First-principles data

BeSnP2 (I-42d)
functional: DFT-PBEsol
elastic stiffness c33: 127.9 GPa
elastic stiffness c44: 63.20 GPa
Poisson's ratio (Voigt–Reuss–Hill average): 0.231
isotropic aggregate V_P: 6.030 km s⁻¹
polycrystalline shear wave velocity: 3.568 km s⁻¹
Debye temperature from elastic constants: 436.9 K

monoclinic Gd2O7Si2 (C2/m)
functional: PBEsol+SOC
largest atomic spin magnetic moment: 6.742 Bohr magnetons
highest atom-resolved orbital moment m_L in absolute value: 0.015 Bohr magnetons

tetragonal GaVZr (P4/nmm)
functional: hybrid DFT (HSE06)
calculated E_gap: 0.00 eV

cubic InIr2Ta (Fm-3m)
functional: DFT (LDA)
electronic DOS in a window of about ±0.2 eV centered on the Fermi energy: 1.283 states/eV per atom
average Fermi velocity: 2.448 10⁵ m/s

tetragonal Nb5Ta2 (I4/mmm)
functional: PET-OMAD-S (machine-learned potential)
enthalpy of formation: 0.00 eV/atom

monoclinic Ca3Cl2IIn3S3 (Cm)
functional: r2SCAN+rVV10
density: 3.584 g/cm3
average nearest-neighbor distance: 2.822 Å
cell parameter a: 6.967 Å
b: 12.06 Å
lattice parameter c: 8.692 Å
lattice parameter β (conventional cell): 105.7 degrees

tetragonal AlB2InN4 (I-42m)
functional: DFT (r2SCAN)
average volume per atom: 9.0 Å^3/atom

tetragonal AuBaIn3 (I4mm)
functional: AM05
remark: without LO-TO splitting
highest-frequency Γ mode without LO–TO splitting: 156 1/cm